Q: What does DFT (r2SCAN) give for Br migration by the interstitial mechanism in RuSi (space group Pm-3m) (on the way Br takes a site of Si and pushes that atom out, at the highest saddle for diffusion in three dimensions, Br next to 3 Si and 6 Ru, host Si displaced off the lattice sites)?
A: The nearest Br–Si separation is 2.30 angstrom, the nearest Br–Ru separation is 2.48 angstrom and the d(Br–V_Si) with the vacancy at the nearest ideal Si site is 0.25 angstrom.